First-principles data

| compound | symmetry | experimental value | functional | result |
|---|---|---|---|---|
| NbVSi4 | P2 | - | r2SCAN | nearest neighbours (Si–Si) 2.46 Å; nearest neighbours (V–Si) 2.49 Å; nearest neighbours (Nb–Si) 2.57 Å |
| Cs2RbAs2Cl9 | P-3m1 | - | HSE06 | computed least direct gap 3.16 eV; computed band gap with spin-orbit coupling 3.14 eV |
| Pd2CuAg5 | Pbam | - | r2SCAN | field gradient Vzz (Pd) -0.63 ×10²¹ V/m²; field gradient's asymmetry (Pd) 0.27; quadrupole coupling size (Pd) 9.99 MHz; highest NQR line (Pd) 2.95 MHz; field gradient Vzz (Cu) 2.22 ×10²¹ V/m²; field gradient's asymmetry (Cu) 0.13 |
| La2IrZn | P21/m | - | r2SCAN | states at the Fermi level per eV per atom of its element (La 5d) 1.04; states at the Fermi level per eV per atom of its element (La 4f) 0.10; states at the Fermi level per eV per atom of its element (Ir 5d) 0.28; states at the Fermi level per eV per atom of its element (Zn 3d) 0.009 |
| Mn5TiO12 | C2/m | - | r²SCAN+U+rVV10 shifted to the HSE06 gap | refractive index at 589 nm (perpendicular to the ab plane) 2.18; refractive index at 589 nm (along b) 2.77; refractive index at 589 nm (along a) 2.77 |
| La2NiRh3Sb4 | P-4m2 | - | r2SCAN | plasma frequency 3.75 eV; rms Fermi velocity 4.29 ×10⁵ m/s; resistivity times mean free path 15.8 ×10⁻¹⁶ Ω m²; lowest plasma frequency 2.72 eV; highest plasma frequency 4.17 eV; resistivity times mean free path along best axis 13.1 ×10⁻¹⁶ Ω m² |
| K2GeSe4 | P21/c | - | r²SCAN+rVV10 | electrons per atom (filled shells, K 3p) 6.0; band centre from the valence band top (filled shells, K 3p) -13.04 eV; electrons per atom (filled shells, Ge 4s) 1.3; band centre from the valence band top (filled shells, Ge 4s) -9.15 eV; electrons per atom (filled shells, Ge 4p) 2.3; electrons per atom (filled shells, Se 4p) 4.6 |
| SiP | R3m | SiP (Cmc21): density 2.4 g/cm³ (powder) | r²SCAN+rVV10 | energy above hull 0.0 meV/atom; cohesive energy 4.35 eV/atom; density 2.38 g/cm³ |